{"formula": "Fe5Sb4", "sg": "Imm2, no. 44", "xc": "DFT-r2SCAN", "maximum magnetic moment on an individual atom [μB]": 2.79, "magnetization [T]": 0.89, "magnitude of the spin polarization at the Fermi level [%]": 27, "energy of the lowest non-ferromagnetic order relative to the ferromagnetic state [meV per magnetic atom]": 27}